Computed values

r2SCAN gives Ta2NiH2 [I-4] (remark: the magnetic order is undecided) a magnetization M of 0.11 Bohr magnetons per atom.
r2SCAN+rVV10 gives Ca3NbON3 [R3m] a magnetization M of 0.00 Bohr magnetons per atom.
rev-vdW-DF2 predicts that K2ReNCl4 [P4mm] has a magnetization M of 0.00 Bohr magnetons per atom.
r2SCAN+rVV10 gives LaPdBi2 [P4/nmm] a magnetization M of 0.00 Bohr magnetons per atom.
r2SCAN+rVV10 gives Ga2CrS4 [C2/m] a magnetization M of 0.00 Bohr magnetons per atom.
vdW-DF3-opt2 gives NbTe2 [C2/m] a magnetization M of 0.00 Bohr magnetons per atom.
r2SCAN predicts that Sr6AgInN2 [P-6m2] has a magnetization M of 0.00 Bohr magnetons per atom.
r2SCAN+rVV10 gives Cd3PI3 [P-3m1] a magnetization M of 0.00 Bohr magnetons per atom.
r2SCAN+rVV10 gives RbAu3S2 [P-3m1] a magnetization M of 0.00 Bohr magnetons per atom.
PBEsol predicts that Li2Y2S3 [R-3m] has a magnetization M of 0.00 Bohr magnetons per atom.
r2SCAN predicts that BaCo2In6Ga3 [P6/mmm] has a magnetization M of 0.00 Bohr magnetons per atom.
r2SCAN+rVV10 gives Ti8In4BN3 [P-3m1] a magnetization M of 0.00 Bohr magnetons per atom.